PBE0-D3(BJ)/SMD//B3LYP-D4 run on the aqueous cleavage of the Ga-O bond of Ga(OH)2(H2O)-OZn(OH)(H2O)2 (a cluster model of an oxide of In, Ga, Zn or Sn, such as IGZO or ITO) by H2O2 (keeping its O-O bond), 3 further explicit waters, etchant at 1 mol/L, a path on which the metal first binds the new group (remark: this method missed its lab check; the metal has fewer neighbors than in many solids, so may react far more easily than its film; the metal may hold too few waters; ωB97M-V's barriers on metals are below measured ones; forms with a further bridge, which can be much lower, were left out) finished: log10 of the Eyring rate constant per bond (s⁻¹) at 25 °C and 1 M etchant = 3.7
r²SCAN+rVV10 run on In dangling bond with two As and two O back-bonds close to the interface between Al2O3 and the In-terminated InAs(001) surface, 1.0 Å into the InAs from interface 1, the upper cation-terminated (001) face of InAs against Al2O3, total charge 0, reaction: In• + HF → In-F + H (remark: one path at one site in one model; the released atom ends up bonded, not free; an end point may not be fully relaxed; may include a change elsewhere in the stack; the path dips below its start; the reactants have a lower arrangement; a carrier stays in the bands, so the reacting atoms have another charge; not checked against measurements) finished: forward reaction barrier = 0.30 eV, total-energy change from initial to final state = -0.03 eV
r²SCAN+rVV10 run on polar orthorhombic (Pca21) ZrO2 with Sr on 6.25% of the cation sites and compensating vacancies on 3.12% of the O sites, (111) film at 0% biaxial strain, one quasi-random Zr30Sr2O62 cell finished: mean displacement of the anions along the polar axis from the cubic fluorite positions = 0.275 Å, half the trace of the in-plane stress tensor (tensile positive) = -0.1 GPa
G0W0@ωB97X-D3(BJ)//ωB97X-D3(BJ) run on gaseous Pt(CO)2(NH3), name: amminedicarbonylplatinum (remark: not checked against measurements) finished: binding energy of the occupied level numbered 7 from the HOMO, degenerate sets counted once = 15.2 eV, binding energy of the occupied level numbered 8 from the HOMO, degenerate sets counted once = 16.2 eV, binding energy of the occupied level numbered 9 from the HOMO, degenerate sets counted once = 18.1 eV, binding energy of the occupied level numbered 10 from the HOMO, degenerate sets counted once = 18.3 eV, binding energy of the occupied level numbered 11 from the HOMO, degenerate sets counted once = 18.6 eV, binding energy of the occupied level numbered 12 from the HOMO, degenerate sets counted once = 29.1 eV
r²SCAN with half a core hole run on amorphous InGaZnO_x (In/Ga/Zn molar ratio 10/1/1), O atom (neighbours Zn at 2.05 Å (which has 4 O), In at 2.21 Å (5 O), In at 2.22 Å (5 O), In at 2.27 Å (5 O); 1.64 Å from the defect) at an O vacancy (charge +2; the missing O was bonded to 2 In and 1 Zn; nearest metals Zn at 1.9 Å, In at 2.2 Å, In at 2.3 Å, In at 3.2 Å and In at 3.5 Å), 1 eV smearing, energy calibration from the experimental ZnO peak position (remark: not checked against measurements; a learned potential made the glass) finished: O K-edge XAS peak cross-section (1st of 2 peaks) = 1.19 Mb, O K-edge XANES peak height (absolute cross section, 2nd of 2 peaks) = 0.91 Mb
r²SCAN+rVV10 run on Br-covered InP(110) at a coverage of 8.2 Br atoms/nm², starting from the clean surface, removal of one surface atom as InBr(g), 1.47 nm² slab cell (remark: not checked against measurements; a rebuilt layer, which a real surface needn't reach; an upper bound) finished: minimum removal energy over the sites sampled, any ligands coming from the surface = 3.03 eV
HISS run on m-hafnium oxide, O vacancy paired with C substituting for O (V_O–C_O), first O site 4-coordinate by Hf, mean 2.20 Å, second O site 3-coordinate by Hf, mean 2.08 Å, spin-only moments 0 μB (charge +2) and 1 μB (charge +1), charge +2 in a higher-lying local minimum (remark: one charge is never the lowest (negative U); a lower electronic state was found; one vibration describes it poorly; the host also self-traps holes; such values missed their lab check) finished: full width at half maximum of the emission band at 0 K for hole capture at charge +1 = 0.44 eV
HISS run on C_O near the a-HfO2/a-InGa3Zn2O8 interface, 1.9 Å into the a-InGa3Zn2O8 from interface 1 (remark: one site in one model; shallow levels aren't counted; includes a wider rearrangement of the stack) finished: preferred charge state for a Fermi level at the valence band top of amorphous InGa3Zn2O8 = 6 e, stable charge q with the Fermi energy at the amorphous InGa3Zn2O8 conduction-band edge = 4 e